Computed values

K4NaLiP2 in C2/m by DFT-PBEsol (remark: doubtful: the cell and its end members may not have kept one structure) -> energy of mixing from K2NaP and K2LiP in the P63/mmc structure 6.021 meV/atom